crystal & theory & remark & electron barrier [eV] & hole barrier [eV] \\
\hline
fluorite-type praseodymium dihydride (110)/tetragonal tin monoxide (001) & r²SCAN+rVV10 with HSE06 band edges & this method failed a lab check: a barrier's change between two metals on one substrate; 4f levels left out & -0.34 & 0.58 \\
nickel diantimonide/aluminum nitride (101̄0) interface & r²SCAN with HSE06 band edges & this method failed its lab check & 2.82 & 2.78 \\
Zr₂Pd/CdZnTe₂(110) interface & r²SCAN with HSE06 band edges & this method failed its lab check & 0.38 & 1.10 \\
rhombohedral antimony(0001)/cubic rubidium hexachloroplumbate (111) & r²SCAN+rVV10 with HSE06 band edges & this method failed a lab check: a barrier's change between two metals on one substrate & 0.15 & 2.13 \\
tin triphosphide/aluminum nitride (0001̄) interface & r²SCAN with HSE06 band edges & this method failed its lab check & 2.02 & 3.59 \\
niobium dihydride/silicon(110) interface & r²SCAN with HSE06 band edges & this method failed its lab check & 0.34 & 0.78 \\
tetragonal TiAlN₂(001) [rock salt (100)]/cubic zinc selenide (110) & r²SCAN+rVV10 with HSE06 band edges & this method failed a lab check: a barrier's change between two metals on one substrate & 0.09 & 2.25 \\
TiCu on Ge(110) & r²SCAN with HSE06 band edges & this method failed its lab check & 0.55 & 0.10 \\